First-principles data

adsorbate-free Ru(0001), surface Ru atom (bonded to H and 9 Ru; level with the adsorbate-free surface's top heavy atom; one of 2 alike) beside reacted B2H6 (split into B2H5 (on Ru) and H (on Ru)), coverage 0.99 per nm²; PBEsol ΔSCF on r²SCAN+rVV10 geometries (remark: its lab check passed, but had no case like this; other products may be lower); Ru 3d5/2 BE (vs. E_F, one-point calibration to experiment): 279.64 eV; ΔBE(Ru 3d5/2) vs. the substrate peak: -0.35 eV